Task: estimate the HISS result for BaNi2Si (space group P63/mmc).
Answer: DOS near EF (about ±0.2 eV) 0.566 states/eV per atom

Q: What does PBEsol give for Pu2Rh2In (space group P4/mbm)?
A: The magnetic moment per atom is 2.0 μB per atom.

Q: What does SevenNet-l3i5 (machine-learned potential) give for UFe6Ge6 (space group P6/mmm)?
A: The lowest ω_opt(Γ) (< 0 if imaginary) is 58.50 1/cm.

Q: What does PET-MAD-S 1.6 (machine-learned potential) give for TiLi (space group P4/nmm)?
A: The V/N is 19 Å³/atom.

Task: estimate the r2SCAN result for UNiP2 (space group P4/nmm) (+1% biaxial strain in the (001) plane).
Answer: DOS near EF (about ±0.2 eV) 0.664 states/eV per atom, spin polarization P close to the Fermi level 63.91 % and maximum site-projected spin moment 1.693 μ_B

Task: estimate the r²SCAN+rVV10 result for KLaZrSnO6 (space group I-4).
Answer: calculated smallest direct gap 4.467 eV

Task: estimate the MACE-MPA-0 (machine-learned potential) result for ZrPd2NiSi4 (space group Pm) (biaxially strained by +1.5% in the (100) plane).
Answer: V/N 15 Å³/atom

Q: What does r2SCAN give for Sc2FeAl4Ga2 (space group I4/mmm)?
A: The density ρ is 4.227 g cm⁻³, the mean nearest-neighbour distance is 2.583 Å, the lattice parameter a is 4.037 Å, the c-axis lattice parameter is 18.95 Å and the average of the 9 shortest interatomic distances from the Ga site is 2.813 Å.

Q: What does vdW-DF2 give for CoTeBr (space group P21/m) (at the lattice parameters of CoTeI)?
A: The bulk modulus is 16 GPa.

Task: estimate the r²SCAN+D3(BJ) result for C4Cl4S3 (space group P-1).
Answer: calculated smallest direct gap 2.085 eV

Q: What does r2SCAN give for BaAl2Zr2O8 (space group P-3)?
A: The V/N is 18 Å³/atom.

Q: What does HSE06 give for In6NSb2PAs2 (space group Cm) (biaxially strained by +2.4% in the (001) plane, cell otherwise fixed)?
A: The DOS near EF (about ±0.4 eV) is 0.079 states/eV per atom, the total energy per atom referenced to zero strain is 12.54 meV/atom and the avg. in-plane stress (+ = tension) is 2.918 GPa.